Calculated properties

According to BEEF-vdW, hexagonal CsCuTe in P6$_3$/mmc has a θ$_D$ from the mean sound velocity of 174.3 K. According to HSE06, tetragonal MgNi$_2$In in P4/mmm has a θ$_D$ from the mean sound velocity of 328.0 K. At the PBEsol level, orthorhombic CaLaAg$_4$ in Imm2 shows a θ$_D$ from the mean sound velocity of 186.4 K. According to SevenNet-0 (machine-learned potential), Rb2LaYO4 in P2/m has a θ$_D$ from the mean sound velocity of 323.8 K.